Calculated properties

wurtzite-type AlN with boron substituted on 8.33% and gadolinium on 8.33% of the cation sites, fully relaxed Al₄₀B₄Gd₄N₄₈ supercell, one special quasi-random structure
functional: r²SCAN+rVV10
Al effective coordination number: 4.0
mean Al bond length: 1.897 Å
B effective coordination number: 3.4
mean B bond length: 1.597 Å
Gd effective coordination number: 4.0
mean Gd bond length: 2.205 Å

layered hexagonal polymorph of Al₀.₇₅Sc₀.₂₅N (kept unbuckled) with magnesium on 18.8% of the metal sites and 6.25% of the nitrogen sites vacant for charge balance, fully relaxed Al₂₇Sc₁₂Mg₉N₄₅ supercell, one special quasi-random structure
functional: r²SCAN+rVV10
Al effective coordination number: 4.3
mean Al bond length: 1.956 Å
Mg effective coordination number: 4.0
mean Mg bond length: 2.069 Å
Sc effective coordination number: 4.7
mean Sc bond length: 2.111 Å